Within r2SCAN+rVV10, triclinic C8H10CuN4O6 (P-1) is found to have a N 2p PDOS per atom integrated over occupied states of 3.7, a band center ε_2p − E_VBM of occupied N states of -5.96 eV, a H 1s PDOS per atom integrated over occupied states of 0.5 and a band center ε_1s − E_VBM of occupied H states of -7.50 eV.
monoclinic ZnH2P2O7 (C2/c) was studied in DFT (r2SCAN), where its O 2p PDOS per atom integrated over occupied states equals 5.1 and its band center ε_2p − E_VBM of occupied O states equals -2.83 eV.
Na2Fe(SO4)F3 (P21/m) was studied in r2SCAN+U, where its F 2p PDOS per atom integrated over occupied states equals 5.7 and its band center ε_2p − E_VBM of occupied F states equals -3.16 eV.
Within DFT (r2SCAN), hexagonal Al2Zn3Ca (P6/mmm) is found to have a Zn 3d PDOS per atom integrated over occupied states of 9.9, an occupied Zn 3d band center relative to the Fermi level of -8.11 eV, an Al 3p PDOS per atom integrated over occupied states of 3.1 and an occupied Al 3p band center relative to the Fermi level of -3.89 eV.